AuNi2Ti (space group P4/mmm) / SevenNet-0 (machine-learned potential) (remark: without LO-TO splitting) / highest-frequency Γ mode without LO–TO splitting: 212 cm-1